formula  space group  system  functional  remark  result
CaY3O2N2  R-3m  (01-15) surface plane  r²SCAN  -  work function 2.45 eV
Rb2K4O  I4/mmm  -  r²SCAN  -  formation energy -0.48 eV/atom
Hg3SnO2F6  R-3m  -  B3LYP  without LO-TO splitting  highest zone-center phonon 561 cm-1
Ba2C3  I-43d  -  r²SCAN  -  formation energy -0.09 eV/atom
KPo4Te3  R-3m  -  r2SCAN, for the best-conducting or the mean polarisation  above a zero of ε1 at 0.53 eV that is too damped to count  energy of the lowest plasmon for the best-conducting or the mean polarisation 5.26 eV
As3Cl7  P-1  -  rev-vdW-DF2  -  magnetic moment 0.00 μB/atom
GaMoO3  P63/mmc  temperature: 300  r2SCAN+U  without scattering by spins  lattice thermal conductivity in its best direction at 300 K by the Boltzmann equation in r2SCAN+U 55.21 W/(m K); mean lattice thermal conductivity with one isotope of each element at 300 K by the Boltzmann equation in r2SCAN+U 53.99 W/(m K); lattice thermal conductivity along a at 300 K by the Boltzmann equation in r2SCAN+U 55.21 W/(m K); lattice thermal conductivity along b at 300 K by the Boltzmann equation in r2SCAN+U 55.21 W/(m K); lattice thermal conductivity along c at 300 K by the Boltzmann equation in r2SCAN+U 43.96 W/(m K)
GdB3O6  C2/c  -  r²SCAN  -  lowest optical vibration at Γ 99 cm⁻¹
BaInTeI  R3m  temperature: 300  Boltzmann equation in PET-MAD, on a structure that the potential relaxed and DFT didn't  -  mean width of the phonons, as a share of their frequency, at 300 K by the Boltzmann equation in a learned potential 4.10 %
Sc2ZnAl  Fm-3m  (211) surface plane  r2SCAN+rVV10  -  work function 3.69 eV
BiTe2  P-3m1  -  r²SCAN  -  root-mean-square Fermi velocity 10.40 10⁵ m/s
Zr2AlSi  Amm2  -  r2SCAN+rVV10  -  magnetic moment 0.00 μB/atom